Simulation summary

the reaction MoO2F2* + B* → MoO2F* + BF* on Mo(110) precovered with 23.2 B per nm², 1.12 nm² cell | RPBE//rev-vdW-DF2 | activation barrier with respect to the separately adsorbed reactants: 0.77 eV
ligand-elimination step Ru(CH2CHCH2)* + O* → Ru* + CH2CHCH2O* on Ru(0001) | RPBE//rev-vdW-DF2 (remark: the saddle is only one stage's, and another may be higher; DFT didn't follow the whole path) | activation barrier with respect to the separately adsorbed reactants: 2.35 eV